Calculations on Y$_{2}$PtCu in P2$_{1}$/m, no. 11 with r2SCAN yield a permittivity at 633 nm (ε1) of -5.5 and a permittivity at 633 nm (ε2) of 10.
With r²SCAN+rVV10, we obtain for La4CSeS2 in P2/m a permittivity at 633 nm (ε1) of 1.3 and a permittivity at 633 nm (ε2) of 3.9.
With r2SCAN, we obtain for YZrAu$_{4}$ in P4/mmm, no. 123 a permittivity at 633 nm (ε1) of 6.4 and a permittivity at 633 nm (ε2) of 23.
With r2SCAN, we obtain for Ti$_{2}$TaW$_{6}$ in C2/m, no. 12 a permittivity at 633 nm (ε1) of -1.7 and a permittivity at 633 nm (ε2) of 25.
With r2SCAN, we obtain for CaMg15 in P-6m2 a permittivity at 633 nm (ε1) of -26 and a permittivity at 633 nm (ε2) of 7.9.
With r2SCAN, we obtain for VWCr$_{2}$ in P4/mmm, no. 123 a permittivity at 633 nm (ε1) of 16 and a permittivity at 633 nm (ε2) of 34.
Calculations on La$_{3}$ScAu$_{2}$ in Ibam, no. 72 with r2SCAN yield a permittivity at 633 nm (ε1) of -5.6 and a permittivity at 633 nm (ε2) of 22.
With r2SCAN, we obtain for La$_{3}$Rh$_{3}$Zn in Cmcm, no. 63 a permittivity at 633 nm (ε1) of 2.0 and a permittivity at 633 nm (ε2) of 23.
Calculations on Ir2CuSi in Fm-3m with r2SCAN yield a permittivity at 633 nm (ε1) of 1.2 and a permittivity at 633 nm (ε2) of 18.
With r2SCAN, we obtain for La$_{2}$MgCu in P4/mmm, no. 123 a permittivity at 633 nm (ε1) of -6.9 and a permittivity at 633 nm (ε2) of 18.
Calculations on Y3Zn4Ga2 in C2/m with r2SCAN yield a permittivity at 633 nm (ε1) of -5.4 and a permittivity at 633 nm (ε2) of 11.
With r2SCAN, we obtain for LaNiN$_{3}$ in Cmmm, no. 65 a permittivity at 633 nm (ε1) of 0.65 and a permittivity at 633 nm (ε2) of 16.
Calculations on AgBiVO$_{5}$ in C2/c, no. 15 with r2SCAN yield a permittivity at 633 nm (ε1) of 4.4 and a permittivity at 633 nm (ε2) of 1.0.
With r2SCAN, we obtain for Ir$_{2}$CrAl in I4/mmm, no. 139 a permittivity at 633 nm (ε1) of 14 and a permittivity at 633 nm (ε2) of 29.
Calculations on Pt$_{2}$ZrAl in Pnma, no. 62 with r2SCAN yield a permittivity at 633 nm (ε1) of 5.0 and a permittivity at 633 nm (ε2) of 23.
With r2SCAN, we obtain for Zr$_{2}$Pd$_{5}$Pt$_{5}$ in C2/m, no. 12 a permittivity at 633 nm (ε1) of 1.8 and a permittivity at 633 nm (ε2) of 28.